Calculated properties

DFT-PBEsol gives Al3B2As5 [R3m, no. 160] ((10-10) in-plane biaxial strain of +2.4%, no out-of-plane cell relaxation) a lowest zone-centre optic mode frequency (negative when imaginary) of 53.19 cm-1.